Simulation summary

Calculations on a Ta-for-Hf substitution (next to 6 C) in Hf4C3N (Pm-3m, No. 221) (1 in 16) with PBEsol yield a density of states within about 0.4 eV of the Fermi energy of 0.199 states/eV per atom.
With PBEsol, we obtain for a Zn-for-Pt substitution in PtAgCuIn (Pmmm, No. 47) (12.5% Zn) a density of states within about 0.4 eV of the Fermi energy of 0.350 states/eV per atom.
With PBE, we obtain for a Mo-for-Ti substitution in Ti2CN (R-3m, No. 166) (1 in 14) a density of states within about 0.4 eV of the Fermi energy of 0.309 states/eV per atom.
Calculations on Cu substituting for Co in C15 TaCo2 (Fd-3m) (1 in 16) with PBE yield a density of states within about 0.4 eV of the Fermi energy of 1.411 states/eV per atom, a spin polarisation in the vicinity of the Fermi level of -7.76 % and a largest local magnetic moment (spin contribution) of 0.249 μB.
Calculations on an isolated sheet of TaMoS4 with WC yield a density of states within about 0.4 eV of the Fermi energy of 0.430 states/eV per atom.
With PBEsol+D3(BJ), we obtain for a Si-for-N substitution (site 1 of 2) in In2NAs (P3m1, No. 156) (25% Si) a density of states within about 0.4 eV of the Fermi energy of 0.184 states/eV per atom.
Calculations on a neutral Nb vacancy (site 2 of 3) in TaNb3N4 (Cm) (24-atom cell) with r²SCAN yield a density of states within about 0.4 eV of the Fermi energy of 0.200 states/eV per atom.
With PBE, we obtain for a Hf-for-Zr substitution in D023 zirconium trialuminide (25% Hf) a density of states within about 0.4 eV of the Fermi energy of 0.292 states/eV per atom.
Calculations on a Zn-for-Be substitution (13-fold site) in CdBe4Au3 (R3, No. 146) (25% Zn) with r²SCAN yield a density of states within about 0.4 eV of the Fermi energy of 0.209 states/eV per atom.
Calculations on Hf2ZrTaSi8 (C222, No. 21) with PBEsol yield a density of states within about 0.4 eV of the Fermi energy of 0.246 states/eV per atom.
Calculations on a Zn-for-Al substitution (next to 8 Al and 4 Nb) in TiNbAl6 (P4/mmm, No. 123) (1 in 24) with PBEsol yield a density of states within about 0.4 eV of the Fermi energy of 0.358 states/eV per atom.
Calculations on a Ta-for-Ti substitution (site 1 of 2) in Ti4Si3Ge (P2/m, No. 10) (6.25% Ta) with PBE yield a density of states within about 0.4 eV of the Fermi energy of 0.574 states/eV per atom.
With PBEsol, we obtain for I substituting for Se (next to 2 Ta and 1 Zr) in a sheet of HfZrTaSe6 (1 in 18) a density of states within about 0.4 eV of the Fermi energy of 0.302 states/eV per atom.
Calculations on ZrPtSi2 (Pmn21) with r²SCAN yield a density of states within about 0.4 eV of the Fermi energy of 0.307 states/eV per atom.
With optB88-vdW, we obtain for a Zr-for-Ti substitution in TiMo3Al3 (R3, No. 146) (1 in 5) a density of states within about 0.4 eV of the Fermi energy of 0.788 states/eV per atom.
Calculations on Sr-122 (I4/mmm, No. 139) with MS2 (remark: doubtful) yield a density of states within about 0.4 eV of the Fermi energy of 0.617 states/eV per atom.
With WC, we obtain for Y3InAs2Br6 (Fmmm, No. 69) a density of states within about 0.4 eV of the Fermi energy of 0.434 states/eV per atom.
With revPBE, we obtain for a neutral vacancy on the Mo sublattice (site 1 of 2) in WMo3C4 (Pmm2, No. 25) (32-atom cell) a density of states within about 0.4 eV of the Fermi energy of 0.318 states/eV per atom.
With r²SCAN, we obtain for InSb (Cmcm) a density of states within about 0.4 eV of the Fermi energy of 0.363 states/eV per atom.
With optB86b-vdW, we obtain for a substitutional As impurity in germanium-I (1 in 32) a density of states within about 0.4 eV of the Fermi energy of 0.184 states/eV per atom.
With SCAN, we obtain for a neutral Co interstitial in CoSi2 (I4/mmm) (under -1.2% of biaxial strain in the (001) plane, 24-atom cell) a density of states within about 0.4 eV of the Fermi energy of 0.319 states/eV per atom.
With PBEsol, we obtain for thorium monosilicide (P63/mmc, No. 194) a density of states within about 0.4 eV of the Fermi energy of 0.625 states/eV per atom.
Calculations on Li4CaCdGe2 (R-3m, No. 166) with vdW-DF-cx yield a density of states within about 0.4 eV of the Fermi energy of 0.264 states/eV per atom.
Calculations on a neutral vacancy on the Si sublattice (next to 3 Co, 1 Ni and 6 Si) in Co2NiSi6 (P-3m1, No. 164) (36-atom cell) with PBE yield a density of states within about 0.4 eV of the Fermi energy of 0.310 states/eV per atom.